[WC] Ni [Fm3̄m], ferromagnetic: net magnetic moment = 0.62 μB/atom; vs measured: Ni (fcc, Fm-3m): saturation moment per atom 0.616 μB (ground state, T = 0)
[HSE06] K4MoPtF12 [R-3m]: net magnetic moment = 0.11 μB/atom
[GGA-PBE] Y₂MnAlO₆ [R3̄]: net magnetic moment = 0.40 μB/atom
[r²SCAN+rVV10] MoReSe₄ [P6̄m2]: net magnetic moment = 0.15 μB/atom
[GGA-PBE] CoNiAl [P3m1]: net magnetic moment = 0.48 μB/atom
[GGA-PBEsol] L12 Fe₃Ga: net magnetic moment = 1.71 μB/atom
[optB88-vdW] CoAgCu6 [P4/mmm]: net magnetic moment = 0.13 μB/atom
[PBEsol+U] CrSBr, isolated sheet, +2.4% in-plane uniaxial strain perpendicular to the shortest lattice vector, other dimensions fixed: net magnetic moment = 1.00 μB/atom